tetragonal (P42/nmc) Hf<sub>0.5</sub>Zr<sub>0.5</sub>O<sub>2</sub> doped with 6.25 at.% Si (cation basis), ε<sub>xx</sub> = ε<sub>yy</sub> = +2% referred to the polar phase's (111) plane, this phase's own lowest-energy orientation, one SQS realization, Hf<sub>15</sub>Zr<sub>15</sub>Si<sub>2</sub>O<sub>64</sub>
functional: r²SCAN
remark: not checked against measurements; the tetragonal cell is distorted, and is tetragonal only on average
computed band gap (counting any defect levels): 4.63 eV

AlN constrained to the flat-layered hexagonal structure with Sc (16.7% of total cations) progressively filling consecutive cation layers stacked along [0001], Al<sub>40</sub>Sc<sub>8</sub>N<sub>48</sub> cell at its equilibrium lattice parameters
functional: r2SCAN+rVV10
remark: the same calculation in HSE06 missed its lab check
computed band gap (counting any defect levels): 3.12 eV

a 3-layer stack of WSi2N4 in AbBcBbA BaAcAaB AbBcBbA stacking, sites lettered from the bottom, anions in capitals
functional: rev-vdW-DF2
remark: not checked against measurements
computed band gap: 2.00 eV

cubic zinc-blende GaN with Si substituted on 6.25% of the cation sites and 2.08% of the cation sites left vacant for charge compensation, fully relaxed Ga<sub>44</sub>Si<sub>3</sub>N<sub>48</sub> supercell, one special quasi-random structure
functional: HSE06 on r2SCAN+rVV10 geometries
remark: this method missed its lab check
computed band gap (counting any defect levels): 2.28 eV

wurtzite AlN with Ca on 12.5% of the cation sites and Ti on 12.5% of the cation sites, stress-free, one quasi-random Al36Ca6Ti6N48 cell
functional: r²SCAN
remark: the same calculation in HSE06 missed its lab check
computed band gap (counting any defect levels): 1.43 eV

polar orthorhombic (Pca21) Hf<sub>0.5</sub>Zr<sub>0.5</sub>O<sub>2</sub>, (101) thin film under +1% biaxial strain, one quasirandom Hf<sub>16</sub>Zr<sub>16</sub>O<sub>64</sub> supercell
functional: r²SCAN
remark: not checked against measurements
computed band gap: 4.55 eV

La,W-codoped polar orthorhombic HfO<sub>2</sub> (Pca2₁) with 6.25% La and 3.12% W on the cation sites, σ = 0, Hf<sub>29</sub>La<sub>2</sub>WO<sub>64</sub> SQS (one configuration), lowest path found for P reversal of 32 f.u., no constraint on the path
functional: HSE06 on r2SCAN+rVV10 geometries
computed band gap (at the transition state): 4.36 eV

RP-structured Ba<sub>3</sub>Zr<sub>2</sub>O<sub>7</sub>, (001) film, 0% epitaxial strain, I4/mmm structure
functional: r2SCAN+rVV10
remark: not checked against measurements; functionals give different space groups
computed band gap: 3.72 eV

a bilayer of α-In2Se3-type In2S3 (fourfold side down) in AbBcA BaAcB stacking, sites lettered from the bottom, anions in capitals
functional: HSE06 on r2SCAN+rVV10 geometries
remark: not checked against measurements; a layer's own planes slip at some shifts, so it may keep its form only by symmetry
computed band gap: 0.39 eV

lutetium and tantalum co-doped tetragonal-phase ZrO<sub>2</sub> (P42/nmc), at 3.12% and 3.12% of cation sites, respectively, fully relaxed Zr<sub>30</sub>LuTaO<sub>64</sub> supercell, one special quasi-random structure
functional: HSE06
remark: not checked against measurements
computed band gap (counting any defect levels): 5.61 eV

rock salt Al0.75Sc0.25N with Y on 12.5% of the cation sites, stress-free, one quasi-random Al30Sc12Y6N48 cell
functional: PBEsol
remark: the same calculation in HSE06 missed its lab check
computed band gap (counting any defect levels): 0.91 eV

polar o-Hf<sub>0.5</sub>Zr<sub>0.5</sub>O<sub>2</sub> with 6.25% of the cations replaced by Gd and 1.56% of the O sites left vacant as compensation, (111) film, -2% biaxial strain, Hf<sub>15</sub>Zr<sub>15</sub>Gd<sub>2</sub>O<sub>63</sub> SQS cell, homogeneous polarization switching via Pbcm with O crossing the cation planes
functional: HSE06 on r2SCAN+rVV10 geometries
remark: 4f levels left out
computed band gap (at the transition state): 4.88 eV

P42/nmc HfO<sub>2</sub> containing 1.56% uncompensated V_O per O site, coherent with the polar phase's (001) plane at -2% biaxial strain, in its own energetically preferred orientation, Hf<sub>32</sub>O<sub>63</sub> simulation cell
functional: HSE06 on r2SCAN+rVV10 geometries
remark: not checked against measurements
computed band gap (counting any defect levels): 2.63 eV

Sc-doped wurtzite AlN with Sc on 41.7% of cation sites, confined to alternate (0001) planes, Al<sub>28</sub>Sc<sub>20</sub>N<sub>48</sub> cell at zero stress, most favorable ferroelectric switching path found without constraints in 48 formula units
functional: HSE06 on r2SCAN+rVV10 geometries
computed band gap (at the transition state): 4.18 eV

perovskite BaZrO3, (001) film at +3% biaxial strain, space group Ima2
functional: DD-PBE0 on r2SCAN+rVV10 geometries
remark: not checked against measurements; its symmetry isn't settled
computed band gap: 4.82 eV

perovskite-phase BaSnO<sub>3</sub>, (001) film at +3% biaxial strain, space group Fmmm
functional: HSE06 on r2SCAN+rVV10 geometries
remark: not checked against measurements; its symmetry isn't settled
computed band gap: 2.09 eV